Calculated properties

## Ba₂BiTaO₆ (Pmm2, no. 25)
r2SCAN+rVV10 results
density ρ: 7.298 g/cm^3
nearest-neighbor distance averaged over all atoms: 2.130 angstrom
a-axis length: 4.087 angstrom
cell length b: 8.025 angstrom
c lattice constant: 5.277 angstrom
⟨d⟩ from the Ba site to its 6 NNs: 2.802 angstrom

## HgZn₅O₆ (P3m1, no. 156)
SevenNet-0 (machine-learned potential) results
atomic volume: 13.2 Å^3/atom

## ScCuOSe (Pmm2)
optB88-vdW results
remark: doubtful: the gap is so narrow that the bands may be inverted
hole effective mass (harmonic mean over directions): 1.597 mₑ

## MoRu₃ (Imm2, no. 44), +1.5% uniaxial strain parallel to [001]
PBEsol results
maximum first-shell bond length around ruthenium: 2.758 angstrom
avg. transverse strain εT: -0.382 %

## Heusler MgNi₂In
LDA results
electronic density of states at the Fermi level N(EF): 0.533 states/eV per atom
average electron speed at the Fermi level: 6.368 10⁵ m/s

## In₄PAs₂Sb (Pmm2, no. 25)
LDA results
formation energy per atom: -0.17 eV atom⁻¹

## SnGeSe2 (Pmn21), -0.75% biaxial strain in the (010) plane
rev-vdW-DF2 results
average electron effective mass: 0.22 mₑ

## MnCo3Ni (R3m), at 4 GPa
MEAM (force field) results
atomic volume: 11.0 Å^3/atom

## ScLaLuAlO₆ (R3, no. 146)
r²SCAN results
remark: doubtful
hole effective mass (harmonic mean over directions): 1.782 mₑ

## InGa₂P₃ (P3m1, no. 156)
HSE06@PBE results
calculated VBM–CBM gap: 1.54 eV

## As₂Se₃, 2D sheet, ε = +1.6% along the shortest lattice translation, zero transverse strain
HSE06@PBE results
electron affinity χ: 3.43 eV

## IrO₂, 2D sheet
MACE-MPA-0 (machine-learned potential) results
formation energy per atom: -0.70 eV atom⁻¹

## FeHfNb₂O₈ (P2, no. 3)
PBE+U results
atomic volume: 12.2 Å^3/atom

## Cd₃Se₂Te (P3m1, no. 156)
PBEsol results
atomic volume: 30.2 Å^3/atom

## SnReTe₄ (P6̄m2, no. 187)
r2SCAN+rVV10 results
average DOS within approximately ±0.2 eV of the Fermi level: 0.624 states/eV per atom

## Al₃B₂P₂As₃ (R3m, no. 160)
MACE-MPA-0 (machine-learned potential) results
wavenumber of the lowest-lying optical phonon at the Brillouin zone centre (negative if imaginary): 49.20 cm^-1

## TaWC (P3m1)
PBE results
a-axis length: 3.100 angstrom
c lattice constant: 4.781 angstrom
density ρ: 15.73 g/cm^3
nearest-neighbor distance averaged over all atoms: 2.151 angstrom

## LaCuPS (P4/nmm, no. 129)
WC results
average DOS within approximately ±0.2 eV of the Fermi level: 0.226 states/eV per atom

## InGaAl₂O₆ (Cm, no. 8), -3% uniaxial strain parallel to [100]
MS2 results
calculated VBM–CBM gap: 2.49 eV

## MnNiF₄ (Cmmm, no. 65)
PBE results
remark: not the ground state
magnetic moment: 1.16 μ_B/atom

## BiGaPAs (Pmm2, no. 25)
PBEsol results
remark: without LO-TO splitting
highest-frequency Γ mode without LO–TO splitting: 312 cm^-1

## In₈Te₂Se₃S₃ (P3m1, no. 156), under uniaxial strain of +1.6% in the [11̄00] direction, other dimensions fixed
PBE+D3(BJ) results
strain energy per atom: 1.395 meV atom⁻¹
uniaxial stress σ (positive in tension): 0.960 GPa

## perovskite KZnF₃, +1% uniaxial strain parallel to [001]
rSCAN results
remark: doubtful
hole effective mass (harmonic mean over directions): 1.135 mₑ

## 1T-SnSSe
LDA results
calculated Eg^dir: 1.002 eV

## AlYO₃ (P3m1, no. 156)
MACE-MPA-0 (machine-learned potential) results
remark: doubtful: it relaxed to a cell whose proportions differ from the given one's by over 8%
stiffness matrix element C44: 26.01 GPa
isotropic Poisson ratio (VRH): 0.277
longitudinal acoustic velocity (polycrystalline average): 5.820 km/s
polycrystalline transverse sound velocity: 3.233 km/s
Debye temperature from elastic wave velocities: 454.9 K
measured: AlYO3 (perovskite structure, Pnma): longitudinal speed of sound = 8.12 km/s (polycrystal), transverse speed of sound = 4.57 km/s (polycrystal)

## BeBr₂ (Ibam, no. 72), -1.2% uniaxial strain parallel to [001]
GLLB-SC results
calculated Eg^dir: 8.784 eV

## In₄BrClI₂ (Cm, no. 8), P = 1.5 GPa
HSE06 results
calculated Eg^dir: 1.184 eV

## SrCaTi2O6 (I-42m)
PW91 results
calculated Eg^dir: 2.276 eV

## Zn₇HgSe₆Te₂ (Amm2, no. 38)
Stillinger-Weber (force field) results
remark: without LO-TO splitting
highest-frequency Γ mode without LO–TO splitting: 322 cm^-1

## MnNiP (P6̄2m, no. 189)
PBE results
average DOS within approximately ±0.2 eV of the Fermi level: 0.632 states/eV per atom
spin polarization near EF: -53.75 %
maximum local spin moment: 2.342 μ_B

## HfTaMoC₃ (P3̄m1, no. 164), P3̄m1 configuration, 33% heteroatomic pairs
MACE-MPA-0 (machine-learned potential) results
G_VRH: 192.4 GPa
Hill Young's modulus EH: 483.4 GPa
highest Γ-point phonon frequency of the simulation cell: 677.1 cm^-1
energy relative to the ordered P3m1 structure: 4.751 meV atom⁻¹
isotropic Poisson ratio (VRH): 0.256
longitudinal acoustic velocity (polycrystalline average): 6.982 km/s

## NbW3 (Ama2)
PBEsol results
atomic volume: 16.3 Å^3/atom